Calculated properties

Fe₄TiMg in F4̄3m, no. 216 by r²SCAN+rVV10 (remark: doubtful) => DOS within ~0.4 eV of EF 0.793 states/eV per atom, spin polarization near the Fermi level -48.30 %, largest atomic spin magnetic moment 2.521 Bohr magnetons
Al₂CuSc₃ in P4/mmm, no. 123, (101) slab, 12.3 Å film by vdW-DF3-opt2 => DOS within ~0.2 eV of EF 0.695 states/eV per atom
RuCoSr₃O₆ in R3̄c, no. 167, niobium at the ruthenium position, 1 in 4 by r2SCAN => substitution energy E_sub -5.58 eV
Ga2Al6N7P in P3m1, neutral N vacancy (site 6 of 7), 48-atom cell by r²SCAN+SOC => DOS within ~0.4 eV of EF 0.102 states/eV per atom
Mg₂SrN₂ in P4mm, no. 99, copper at the magnesium position, 25% Cu by PBEsol+D3(BJ) => calculated max. energy gap near EF 0.349 eV, calculated highest occupied to lowest unoccupied eigenvalue gap 0.000 eV
CuY₃Mg₃Ge₂ in P6̄2m, no. 189, (101̄0) slab, 18.6 Å film by WC => DOS within ~0.2 eV of EF 0.402 states/eV per atom
AsP in R3̄m, no. 166, two-dimensional (2D) nanosheet, 1 layer by PBEsol+D3 (remark: doubtful) => electron affinity χ 3.61 eV
Sc₈Te₃Se₅ in Imm2, no. 44 by AM05 => DOS within ~0.4 eV of EF 0.610 states/eV per atom
Bi₄Pt₂Rh, slab model of the (001) surface, about 12 Å thick (on the ordered crystal's own axes) by HISS+SOC => work function φ 4.31 eV
MoTi₂Ge₂Si₄ in C222, no. 21, (001) slab, 19.6 Å film by mBEEF (remark: doubtful: it includes the strain energy of another functional's geometry) => surface energy per unit area 2.09 J/m²
Sr3Fe2SnO9 in P-3m1 by rMS-RPBEl (remark: doubtful: it includes the strain energy of another functional's geometry) => formation energy per atom -1.88 eV per atom
Cu₂Ag₂O₃ in Fddd, no. 70, phosphorus at the oxygen position (next to 4 Cu), 1 in 12 by BEEF-vdW => DOS within ~0.4 eV of EF 0.311 states/eV per atom, spin polarization near the Fermi level 0.61 %, net magnetic moment of the simulation cell (spin only) 0.878 Bohr magnetons, largest atomic spin magnetic moment 0.124 Bohr magnetons